DFT (PBEsol) gives Sn2Ge3SeTe4 (R3m) an average volume per atom of 27 Å³/atom.

HSE06 hybrid DFT predicts that MnAu9Ag2 (P4/mmm) (remark: not the ground state) has a maximum atom-resolved spin moment of 4.473 μ_B.

HSE06 hybrid DFT predicts that CsRbBi2S4(100) (C2) (film 11.8 angstroms in thickness) has an electron affinity of 2.8 eV.

r2SCAN meta-GGA predicts that YCo4Sn6 (I-42m) has a bulk modulus of 112 GPa.